PET-OMAD-S+D3(BJ) (machine-learned potential) gives Cd2AsCl (P3m1, #156) (+2.4% biaxial strain in the (0001) plane, other dimensions held) an elastic strain energy of 10.95 meV/atom and a direction-averaged in-plane stress σip (positive for tension) of 2.514 GPa.